DFT results

compound, space group, system, method, remark, result
wolfram (W), -, "migration of the Ti(W)–Va(W) pair, path: the lowest for long-range travel", RPBE, a rival form or path lies close; the same calculation in PBEsol missed its lab check, migration volume (positive if pressure raises the barrier) 1.2 Å³; slope of the migration barrier with tensile biaxial strain in the (110) plane (minimum over orientations) -81 meV/%; slope of the migration barrier with tensile biaxial strain in the (110) plane (maximum over orientations) 33 meV/%; slope of the migration barrier with tensile strain under uniaxial stress along [100] (minimum over orientations) -13 meV/%; slope of the migration barrier with tensile strain under uniaxial stress along [100] (maximum over orientations) -4 meV/%
"Si2Cl6 adsorbed on hydroxylated rutile SnO2(110), with 4.7 terminal OH and 4.7 bridging OH per nm²", -, "coverage 0.78 per nm², intact", ωB97M-V//r2SCAN+rVV10, "not checked against measurements; depends on the slab's thickness; at best metastable, as a reacted form is lower in r2SCAN+rVV10", adsorption energy (negative if bound) -0.70 eV
polar orthorhombic (Pca21) ZrO2 with Gd on 6.25% of the cation sites and compensating vacancies on 1.56% of the O sites, -, "(111) epitaxial film, biaxial strain of +1%, alloy modelled by one Zr30Gd2O63 SQS, spatially uniform switching where the spacer layers turn polar and the polar layers turn into spacers", r²SCAN, the same calculation in r2SCAN+rVV10 missed its lab check; real films switch at far lower fields, intrinsic coercive field from the path's steepest slope (forward) 4.7 MV/cm; intrinsic coercive field from the path's steepest slope (backward) 5.2 MV/cm
"AlN(10-10), with one OH on each top Al and one H on each top N, after adsorbing 4.3 HCl per nm²", -, "removal of one surface atom as NH3(g), 0.93 nm² cell", rev-vdW-DF2//r2SCAN+rVV10, "not checked against measurements; a rebuilt layer, which a real surface needn't reach; an upper bound; the starting surface has a lower form", "removal energy (at the easiest site found, with any ligands taken from the surface) 2.29 eV"
low-density amorphous SiO2, -, "reaction Si-O + HF → Si-F + H-O of one molecule with one Si-O bond, at a typical Si–O–Si linkage of 125°, breaking bond 1.62 Å, target Si bonded to 4 O, leaving O to 2 Si", rev-vdW-DF2 on r2SCAN+rVV10 geometries, the same calculation in r2SCAN+rVV10 missed its lab check on reaction energies; the glass is a bond-switching model; the attacked bond doesn't fully break, "reaction energy (from the free gas and the empty glass, negative if favourable) 0.64 eV"
SiCl2I adsorbed on the (10-12) facet of TaSi2 with Si as the terminating layer, -, -, rev-vdW-DF2, -, net Bader charge on the adsorbate -0.47 e; work function change on adsorption (one adsorbate per 1.53 nm²) 0.18 eV; highest harmonic wavenumber of the adsorbate 481 cm-1
amorphous InGaZnO4 generated with a cooling rate of 270 K/ps, -, "O atom (bonded to 2 In and 1 Ga; 3.41 Å from the defect) at an O vacancy holding one H (charge +1; as H on metal; the missing O was bonded to 1 In, 1 Ga and 1 Zn; nearest metals Ga at 1.8 Å, Zn at 1.9 Å, In at 2.2 Å, Zn at 3.2 Å and Ga at 3.2 Å)", HSE06 on r2SCAN geometries, such values missed their lab check; a learned potential made the glass, quadrupole coupling C_Q of ¹⁷O 5.14 MHz
clean Si(001)-(2×1) with its surface layer replaced by Ge, -, "reaction C (adatom) + Ge (top layer) → C (top layer) + Ge (adatom) (an adatom's exchange into the top layer), lateral cell area of 2.36 nm²", r2SCAN+rVV10, -, zero-point correction to the activation barrier -0.02 eV; zero-point correction to the reaction energy 0.00 eV
"bare, unpassivated (110) NiAl", -, "Ga atom (in C2H6Ga; bonded to 2 C, and to 2 Ni of the surface) of reacted GaMe3 (split into C2H6Ga (on Ni) and CH3 (on Al and Ni)), adsorption density 1.08 nm⁻²", PBEsol ΔSCF on r2SCAN+rVV10 geometries, not checked against measurements; other products may be lower, "core-level Ga 2p3/2 binding-energy shift (relative to Ga bonded to 3 C in gaseous GaMe3, after adding the adsorbate-free surface's work function) -2.12 eV"
CH3C(CH)CH2 on Mo(110), -, -, rev-vdW-DF2, this method missed its lab check, formation energy (against CH4(g) and H2(g)) 1.84 eV
cubic yttrium sesquioxide, -, "Zr dopant on an Y site, at the 8a Wyckoff position with 6 O nearest neighbours, average distance 2.28 Å", HSE06, -, "distance from the Zr atom to its nearest neighbour, O (charge +1) 2.13 Å; displacement of the Zr atom from the lattice site (charge +1) 0.00 Å; distance from the Zr atom to its nearest neighbour, O (charge 0) 2.16 Å; displacement of the Zr atom from the lattice site (charge 0) 0.17 Å; distance from the Zr atom to its nearest neighbour, O (charge -1) 2.14 Å; displacement of the Zr atom from the lattice site (charge -1) 0.31 Å"
zircon-type ZrSiO4, -, P dopant on a Si site, r2SCAN with HSE06 band edges + a polaron self-interaction correction, a charge may not be stable; such peaks were too low in GaN; this method missed its lab check on levels, emission peak if radiative (hole capture at charge 0) 4.71 eV
nickel monosilicide (NiSi), "Pnma, no. 62", Si excess of 0.2 at.%, RPBE + transition-state theory with r2SCAN vibrations, the same calculation in r2SCAN missed its lab check on diffusion in compounds; a lower path may exist, Arrhenius activation energy at 300 °C of the net-transport (not tracer) diffusivity of Si (along c) 2.05 eV; log10 of the net-transport (not tracer) diffusivity of Si in cm²/s at 100 °C (along c) -31.7; log10 of the net-transport (not tracer) diffusivity of Si in cm²/s at 300 °C (along c) -22.1; log10 of the net-transport (not tracer) diffusivity of Si in cm²/s at 400 °C (along c) -19.3
the gas-phase ligand exchange Al(CH3)3 + Si2H6 → AlH(CH3)2 + CH3SiH2SiH3, -, -, ωB97M-V//ωB97X-D3(BJ), not checked against measurements, "activation enthalpy at 298 K (from separated reactants, singlet path) 86.5 kJ/mol"
amorphous indium gallium oxide with an atomic In:Ga ratio of 1:5, -, "O atom (bonded to 3 Ga; 2.59 Å from the defect) at an O vacancy holding one H (charge +1; as H on metal; the missing O was bonded to 3 Ga; nearest metals Ga at 1.9 Å, Ga at 2.1 Å, Ga at 2.3 Å, In at 3.0 Å and Ga at 3.4 Å)", HSE06 on r2SCAN geometries, such values missed their lab check; a learned potential made the glass, quadrupole coupling C_Q of ¹⁷O 6.36 MHz
"loss of one F atom from adsorbed OC(O)CFO to the Cu(111) surface, leaving OC(O)CO* and F*", -, -, rev-vdW-DF2, this method missed its lab check, activation barrier from the adsorbed reactant 1.07 eV